Simulation summary

Formula  Space group  Method  Result
monoclinic PdCu3K2F12  #5  r²SCAN  nearest-neighbour bond length d(Cu–F) 1.88 angstrom; nearest-neighbour bond length d(Pd–F) 1.93 angstrom; nearest-neighbour bond length d(K–F) 2.74 angstrom
YPd6Sn  P4/mmm  r²SCAN  d_NN(Pd–Pd) 2.80 angstrom; nearest-neighbour bond length d(Pd–Sn) 2.80 angstrom; nearest-neighbour bond length d(Y–Pd) 2.88 angstrom
monoclinic HfCu2TeSe2  #12  r²SCAN  nearest-neighbour bond length d(Cu–Se) 2.43 angstrom; nearest-neighbour bond length d(Hf–Se) 2.54 angstrom; nearest-neighbour bond length d(Cu–Te) 2.57 angstrom
Ru2GaSb  Fm-3m  r²SCAN  nearest-neighbour bond length d(Ru–Ga) 2.70 angstrom; nearest-neighbour bond length d(Ru–Sb) 2.70 angstrom
monoclinic Zn2NiSc8  #12  r²SCAN  nearest-neighbour bond length d(Sc–Ni) 2.65 angstrom; nearest-neighbour bond length d(Sc–Zn) 2.66 angstrom
monoclinic VScAc2O6  #14  r²SCAN+U  nearest-neighbour bond length d(V–O) 2.00 angstrom; nearest-neighbour bond length d(Sc–O) 2.08 angstrom; nearest-neighbour bond length d(Ac–O) 2.52 angstrom
monoclinic Ga2IrY8  #12  r²SCAN  nearest-neighbour bond length d(Y–Ir) 2.92 angstrom; nearest-neighbour bond length d(Y–Ga) 2.96 angstrom
Ag6In  R-3  r²SCAN  d_NN(Ag–Ag) 2.82 angstrom; d_NN(In–In) 2.89 angstrom
triclinic AcNpO6H2  #2  r²SCAN  nearest-neighbour bond length d(O–H) 0.98 angstrom; nearest-neighbour bond length d(Np–O) 1.89 angstrom; nearest-neighbour bond length d(Ac–O) 2.48 angstrom
Sc5InAl4  P4/mmm  r²SCAN  nearest-neighbour bond length d(Sc–Al) 2.92 angstrom; nearest-neighbour bond length d(Sc–In) 3.06 angstrom
Ti2Cu3  I4/mmm  r²SCAN  d_NN(Cu–Cu) 2.52 angstrom; nearest-neighbour bond length d(Ti–Cu) 2.62 angstrom
monoclinic LiPrS2O8  #14  r²SCAN  nearest-neighbour bond length d(S–O) 1.45 angstrom; nearest-neighbour bond length d(Li–O) 1.89 angstrom; nearest-neighbour bond length d(Pr–O) 2.41 angstrom